First-principles data

Task: estimate the transition-state theory on rev-vdW-DF2//r2SCAN+rVV10 result for the reaction O-H* + MoCl5 → O-MoCl4* + HCl at a full inhibitor layer of butyltrihydroxysilane (bound by Si(nBu)(OH)3 + H* → SiC4H11O2* + H2O; 2.8 per nm²), less one molecule per cell, on a-SiO$_{2}$ (4.1 OH/nm²) (1.45 nm² surface unit cell, gas-phase pressure of 10 Pa) (remark: not checked against measurements; one patch of a glass that a learned potential made; the slab has a lower form; with estimated vibrations).
Answer: log10 of the site-normalised net rate (s⁻¹) at 250 °C, parallel reactions not considered -2.4, log10 of the site-normalised net rate (s⁻¹) at 400 °C, parallel reactions not considered -2.2 and log10 of the site-normalised net rate (s⁻¹) at 550 °C, parallel reactions not considered -2.1